At the DFT (r2SCAN) level, ordered Cd$_{0.8}$Zn$_{0.2}$S (R3m) (+0.8% (0001) biaxial strain) shows a lattice parameter a of 4.114 Å, a lattice parameter c of 50.07 Å, a theoretical density of 4.584 g/cm³, an average distance from each atom to its closest neighbor of 2.487 Å, a minimum first-shell coordination distance d$_{min}$ of Cd of 2.533 Å and a maximum first-shell bond length around cadmium of 2.548 Å.